Simulation summary

[r2SCAN with half a core hole] amorphous InGaZnO₄ with a low mass density of 5.24 g cm⁻³, O atom (neighbours In at 2.06 Å (which has 5 O), In at 2.06 Å (6 O), In at 2.14 Å (5 O), In at 2.64 Å (6 O)), defect-free, quenched sample 3, 1 eV broadening, energy scale calibrated to ZnO's measured peak (remark: not checked against measurements; a learned potential made the glass): oxygen K-edge photoabsorption cross section at peak 1 of 2 = 1.10 Mb, cross section at the 2nd of 2 maxima in the O K-edge NEXAFS = 0.84 Mb
[PBEsol on rescaled r2SCAN geometries] Cu [Fm-3m], free-standing 0.62 nm thick (111) film, 3 atomic layers (remark: this method missed its lab check on elements' work functions): work function = 4.88 eV
[r2SCAN+rVV10] bare Ru(0001), W atom (in C5O5W; bonded to 5 C, and to 3 Ru of the surface) of reacted W(CO)6 (split into C5O5W (on Ru) and CO (on Ru)), coverage 0.99 per nm² (remark: other products may be lower): shortest W–C bond = 2.01 Å, longest W–C bond = 2.28 Å, closest W–Ru contact distance to the surface = 2.64 Å, W-Ru bond length to surface (max) = 3.07 Å, height above the topmost non-hydrogen atom of the adsorbate-free surface = 2.3 Å
[r2SCAN+rVV10] α-cristobalite SiO₂(101) surface with 4.9 single silanol groups/nm², reaction O-H* + SiHCl3 → O-SiCl3* + H2 (first ligand exchange), 1.63 nm² cell: highest occupied orbital energy E_HOMO of the unreacted slab (vacuum level at zero) = -8.31 eV, vacuum-aligned lowest empty level of the slab before the surface reaction = -1.60 eV, transition-state shift in the cell's outward dipole with respect to the surface before the reaction step = -0.24 e Å